DFT results

PET-MAD-S 1.6 (machine-learned potential) gives SnSi5C6 (space group P3m1) a formation energy of -0.1 eV/atom.

DFT (PBEsol) gives ordered GeZr$_{0.5}$Ti$_{0.5}$O$_{3}$ (space group #107) a formation energy of -2.3 eV/atom.